{"formula": "BiMg₂MnO₆", "sg": "R3", "case": "(2-1-13) slab, Bi-terminated, with 2 O beneath and, on the other side, Mg-terminated, with O beneath", "xc": "r2SCAN", "mean surface energy γ [J m-2]": 0.87, "mean tensile surface stress averaged over in-plane directions [N/m]": 0.2}
{"formula": "Au(SeO₃)Cl", "sg": "P-1", "xc": "r2SCAN+rVV10", "calculated min. direct gap (incl. SOC) [eV]": 1.81}
{"formula": "Sr₄HfO₆", "sg": "R-3c", "case": "(10-11) slab, O-terminated, with 2 Sr beneath, from the bulk band edges", "xc": "r2SCAN", "ionization energy [eV]": 3.8}
{"formula": "MgZn7Se8", "sg": "F-43m", "case": "Se on Zn's site, site 4b at 0.5 0.5 0.5", "xc": "HSE06", "PL FWHM (300 K, electron capture, initial charge +1) [eV]": 0.39}
{"formula": "AgOCN", "sg": "P2₁/m", "case": "(10-1) slab, O-terminated, with C beneath", "xc": "r2SCAN+rVV10", "isotropic part of the surface stress tensor (positive for tension) [N/m]": 0.2}
{"formula": "Zn3Te2Se", "sg": "Cc", "case": "Te on Zn's site, site 4a at 0.03 0.42 0.02", "xc": "r2SCAN+rVV10 with HSE06 band edges", "(1-/2-) thermodynamic transition level above the valence band edge [eV]": 1.66, "(1-/2-) thermodynamic transition level below the conduction band edge [eV]": 0.57}
{"formula": "TaTe₄", "sg": "P4/ncc", "xc": "r2SCAN+rVV10", "E_form [eV per atom]": -0.3}
{"formula": "DySI", "sg": "Pmmn", "xc": "HSE06", "remark": "4f levels left out", "calculated Eg (monolayer) [eV]": 3.70}
{"formula": "2H-CuAlO₂", "case": "antisite Cu on the Al sublattice, growth conditions most conducive to defect formation", "xc": "r2SCAN with HSE06 band edges", "remark": "further charges may be stable", "defect formation energy E^f for a mid-gap Fermi level [eV]": 0.24}
{"formula": "BaSr₂MgSi₂O₈", "sg": "P-3m1", "case": "F substituting for O, Wyckoff position 2d (1/3, 2/3, 1.0), most favorable growth conditions for the defect", "xc": "r2SCAN with HSE06 band edges", "defect formation energy E^f for a mid-gap Fermi level [eV]": 0.27}
{"formula": "KAsF₆", "sg": "R-3", "case": "(14-50) slab, F-terminated, with F, F and KAs beneath", "xc": "r2SCAN", "energy of filled surface states above the top of the valence band [eV]": 0.24, "isotropic part of the surface stress tensor (positive for tension) [N/m]": 0.2}
{"formula": "Pt₂AuZn₄", "sg": "Cmmm", "case": "(010) slab, Pt-terminated, with 2 Zn beneath", "xc": "r2SCAN", "work function Φ [eV]": 4.8}
{"formula": "Ru₅Pt", "sg": "P-62m", "case": "(10-11) slab, Ru-terminated, with Pt beneath and, on the other side, Ru-terminated, with Ru, Ru, Ru and Pt beneath", "xc": "r2SCAN", "mean surface energy γ [J m-2]": 3.23, "mean tensile surface stress averaged over in-plane directions [N/m]": 3.5}
{"formula": "HfCoSi", "sg": "Pnma", "case": "dilute Cu solute", "xc": "r2SCAN", "remark": "it replaces Co; with a chemical potential of -0.61 eV for the replaced atom", "E_sol relative to the pure solute element [eV]": 0.03}
{"formula": "TiVF6", "sg": "Fm-3m", "case": "(100) surface, ending in F over TiVF4", "xc": "r2SCAN+U", "outward relaxation of surface F atoms relative to the slab center [Å]": -0.01}
{"formula": "CuInZrSe3", "sg": "Cmcm", "case": "interstitial H", "xc": "r2SCAN with HSE06 band edges", "(1+/1-) thermodynamic transition level above the valence band edge [eV]": 0.32, "(1+/1-) thermodynamic transition level below the conduction band edge [eV]": 0.46}
{"formula": "ordered Sc₂Se₀.₅S₂.₅", "sg": "C2/m", "case": "H interstitial", "xc": "DD-RSH-CAM", "(1+/0) thermodynamic transition level above the valence band edge [eV]": 1.26, "(1+/0) thermodynamic transition level below the conduction band edge [eV]": 0.02}
{"formula": "FeSnF₆", "sg": "P-1", "case": "(110) slab, F-terminated, with 2 F beneath, from the bulk band edges", "xc": "HSE06", "ionization energy [eV]": 7.4}
{"formula": "MgNiIr", "sg": "Imma", "case": "(011) slab, terminated by half a plane of Mg, with Ni₂Ir beneath", "xc": "r2SCAN", "work function Φ [eV]": 4.0}
{"formula": "YBiV₂O₈", "sg": "I-4m2", "case": "neutral vanadium vacancy defect, 2b lattice site, (x, y, z) = (0, 0, 0.5), V-rich chemical potential limit", "xc": "r2SCAN", "defect formation enthalpy ΔHf [eV]": 12.3}
{"formula": "SrCrF₄", "sg": "I4/mcm", "case": "(001) slab, terminated by half a plane of Cr, with 2 F beneath, from the bulk band edges", "xc": "HSE06", "ionization energy [eV]": 6.2}
{"formula": "(H3O)CdCl3", "sg": "Pnma", "case": "(001) surface, ending in H2Cl over O, from the bulk band edges", "xc": "r2SCAN+rVV10", "ionization energy [eV]": 7.5}
{"formula": "Ta₅Al₃C", "sg": "P6₃/mcm", "case": "(10-10) slab, Al-terminated, with Ta beneath", "xc": "r2SCAN", "work function Φ [eV]": 4.6}
{"formula": "Sr₂CaAg₂Al₇", "sg": "R-3m", "case": "(0001) slab, terminated by half a plane of Al, with Sr beneath", "xc": "r2SCAN", "isotropic part of the surface stress tensor (positive for tension) [N/m]": 1.8}